Formula, Space group, Functional, Remark, Mixing energy relative to Ca4Al6O13 and Sr4Al6O13 in the I-43m structure [meV atom⁻¹]
SrCa3Al6O13, R3m, PBE, doubtful: it includes the strain energy of another functional's geometry, 3.171
Sr2Ca2Al6O13, Fmm2, PBE, doubtful: it includes the strain energy of another functional's geometry, 4.358